First-principles data

bare W(110), surface W atom (bonded to 10 W, and to C of the adsorbate; level with the adsorbate-free surface's top heavy atom; one of 3 alike) beside reacted CF2 (split into CF (on W) and F (on W)), coverage 0.88 per nm²
functional: r²SCAN on r²SCAN+rVV10 geometries
remark: other products may be lower
Bader effective charge of tungsten in the ground state: 0.27 e
Bader charge on W in the core-hole state, including the charge of the hole: -0.33 e
range of initial-state W 4f7/2 core-level shifts among like atoms (max − min): 0.23 eV